HfZr2CN2(001) surface (space group I4/mmm), 13.8 Å thick film by hybrid DFT (HSE06) (remark: doubtful) -> work function Φ 2.01 eV
Sr4Mg3 (space group Cmmm), Ag substituting for Mg, 1 in 12 by DFT (r2SCAN) -> electronic density of states near the Fermi level (within about 0.4 eV) 1.007 states/eV per atom
spinel zinc gallate, substitutional W on the Zn site (W_Zn), 1 in every 4 substituted by hybrid DFT (HSE06) (remark: doubtful: it includes the strain energy of another functional's geometry) -> energy of substitution 6.23 eV
Ti2TaSb(110) surface (space group P4/mmm), 7.3 Å thick film by DFT-PBEsol -> work function Φ 4.29 eV